First-principles data

With r2SCAN, we obtain for Ag2CuRhF6 (P21/c) an energy spacing of the two uppermost valence bands of 0.00 eV.